Computed values

When Si substituting for Ge (site 3 of 3) in Ca2NbPt3Ge4 (space group C222) (1 in 12) is calculated with HSE06, the D(E) averaged from about 0.4 eV below to about 0.4 eV above E_F is 0.334 states/eV per atom.